First-principles data

cubic W5O12 in P2_13 / r2SCAN+U / max. atomic moment: 1.39 Bohr magnetons / saturation magnetic polarisation Js: 0.00 T / FM stabilisation energy against the most favourable competing order: -17.7 meV per magnetic atom
Ta2MoC2 in R3m / DFT (r2SCAN) / mean atomic volume: 12.3 Å³/atom
monoclinic ZnCu3O4 in Cm / DFT (r2SCAN) / max. atomic moment: 0.62 Bohr magnetons / saturation magnetic polarisation Js: 0.03 T / FM stabilisation energy against the most favourable competing order: -53 meV per magnetic atom
monoclinic CoLa2SrO6 in P2_1 / r2SCAN+U / ρ_calc: 5.42 g/cc / formation energy with respect to competing phases: 32 meV atom⁻¹
cubic Be4N2Se in Fd-3m / diffusion Monte Carlo on cohesion (with LDA's fixed nodes, against r2SCAN) / diffusion Monte Carlo correction to the cohesive energy: -0.22 eV per atom
Co3NiAlSi3 in P21, (104) surface, no spin / DFT (r2SCAN) / surface energy γ: 2.15 J m-2
monoclinic wolframite-type cupric tungstate / r2SCAN+U+rVV10 / E_f: -1.75 eV per atom [experimental value: CuWO4 (P-1): formation enthalpy -1105 kJ/mol (298 K)]
Mg2VO4 in P4122 / DFT (r2SCAN) / E_f: -2.86 eV per atom